Compound & Space group & Case & Theory & Static refractive index in the independent-particle approximation & Long-wavelength birefringence in the independent-particle approximation & experimental value \\
\hline
Na₂CuP (sodium copper phosphide) & Cmcm & gap: own, wavelength: 589, thickness: 500 & r2SCAN+rVV10 with independent particles and r2SCAN+rVV10's gap, at long wavelengths & 3.14 & 1.090 & - \\
α-gallium trifluoride & - & gap: HSE06, wavelength: 589, thickness: 500 & r2SCAN with independent particles and HSE06's gap, at long wavelengths & 1.46 & 0.001 & refractive index 1.457 (at 589 nm) \\
K₂ZrS₃ (potassium zirconium sulfide) & Cmc2₁ & gap: HSE06, wavelength: 589, thickness: 500 & r2SCAN+rVV10 with independent particles and HSE06's gap, at long wavelengths & 2.10 & 0.140 & - \\
AgInHfBr6 & R3 & gap: HSE06, wavelength: 589, thickness: 500 & r2SCAN with independent particles and HSE06's gap, at long wavelengths & 2.16 & 0.136 & - \\
CsLuF4 & Cmcm & gap: HSE06, wavelength: 589, thickness: 500 & r2SCAN with independent particles and HSE06's gap, at long wavelengths & 1.44 & 0.014 & - \\
LiInSi2As4 & I-4 & gap: HSE06, wavelength: 589, thickness: 500 & r2SCAN+rVV10 with independent particles and HSE06's gap, at long wavelengths & 3.18 & 0.009 & - \\
AgI₃ (silver iodide) & P6̄m2 & gap: HSE06, wavelength: 589, thickness: 500 & r2SCAN with independent particles and HSE06's gap, at long wavelengths & 2.07 & 0.636 & - \\
ThTe2 & Pnma & gap: G0W0, wavelength: 1064, thickness: 500 & r2SCAN+rVV10 with independent particles and G0W0's gap, at long wavelengths & 3.50 & 0.041 & - \\
Li₂Tl₂SiO₄ & C2 & gap: G0W0, wavelength: 589, thickness: 500 & r2SCAN with independent particles and G0W0's gap, at long wavelengths & 1.92 & 0.087 & - \\
WB₂O₆ & Cm & gap: HSE06, wavelength: 589, thickness: 500 & r2SCAN with independent particles and HSE06's gap, at long wavelengths & 1.76 & 0.121 & - \\
TaNbO₂Cl₄ & C2 & gap: HSE06, wavelength: 378, thickness: 500 & r2SCAN+rVV10 with independent particles and HSE06's gap, at long wavelengths & 2.25 & 0.439 & - \\
SbSeI & P3m1 & gap: own, wavelength: 589, thickness: 500 & r2SCAN+D4 with independent particles and r2SCAN+D4's gap, at long wavelengths & 3.53 & 0.377 & - \\
RbNbSeS₂ & Cmc2₁ & gap: HSE06, wavelength: 589, thickness: 500 & r2SCAN with independent particles and HSE06's gap, at long wavelengths & 2.75 & 0.754 & - \\
NbTeCl & R3m & gap: HSE06, wavelength: 589, thickness: 500 & r2SCAN+rVV10 with independent particles and HSE06's gap, at long wavelengths & 3.34 & 0.874 & - \\
Sr₃Ca₂SnS₆ (strontium calcium tin sulfide) & P1 & gap: HSE06, wavelength: 589, thickness: 500 & r2SCAN with independent particles and HSE06's gap, at long wavelengths & 2.34 & 0.097 & - \\
TlNi2S3 & R-3m & gap: HSE06, wavelength: 589, thickness: 500 & r2SCAN+rVV10 with independent particles and HSE06's gap, at long wavelengths & 3.78 & 0.419 & - \\